Simulation summary

r2SCAN+rVV10 gives triclinic C13H8N3O7Re [P-1] a calculated bandgap of 1.89 eV.

HSE06 predicts that triclinic C14H17N3O4S [P-1] has a calculated bandgap of 2.82 eV.

r2SCAN predicts that hexagonal AlCuTi [P-62m] has a calculated bandgap of 0.00 eV.

HSE06 gives rhombohedral Nb6YCl18 [R-3] a calculated bandgap of 0.65 eV.

r2SCAN gives cubic Sc3SeS3 [I4132] a calculated bandgap of 0.00 eV.

HSE06 predicts that monoclinic RuSnSe [P21/c] has a calculated bandgap of 0.00 eV.

r2SCAN predicts that Ca4AuAl [P21/m] has a calculated bandgap of 0.00 eV.

HSE06 predicts that triclinic CuGd3O6 [P-1] has a calculated bandgap of 2.17 eV.